Computed values

formula; space group; system; functional; remark; result
sapphire (Al2O3); -; Si_Al-Ca_Al, q = -1, S = 1/2, approximately C1 symmetry; HSE06; this charge is never the stable one; "sum of Al atomic spin populations 0.04 electrons; sum of Ca atomic spin populations 0.00 electrons; sum of O atomic spin populations 0.45 electrons; sum of Si atomic spin populations 0.51 electrons"
wurtzite AlN; P63mc; Be on Al's site next to Li on Al's site, charge -1, spin 1, about C1 symmetry; r2SCAN on HSE06 geometries; -; "sum of Al atomic spin populations 0.00 electrons; sum of Be atomic spin populations -0.01 electrons; sum of Li atomic spin populations 0.07 electrons; sum of N atomic spin populations 1.94 electrons"